Simulation summary

Task: estimate the r2SCAN+rVV10 result for the reaction O-Mn(iPr-amd)* + H2S → O-Mn(SH)* + HiPr-amd (co-reactant's ligand exchange; following O-H* + Mn(iPr-amd)2 → O-Mn(iPr-amd)* + HiPr-amd; the grafted Mn is bonded to one O and one OH of the surface; iPr-amd = N,N'-diisopropylacetamidinato) on α-cristobalite SiO2(101) with 4.9 single silanols per nm² (1.63 nm² cell).
Answer: Bader charge on the reacting Mn atom in the transition state 1.44 e, Bader charge on the reacting S atom in the transition state -0.27 e and Bader charge on the reacting H atom in the transition state 0.22 e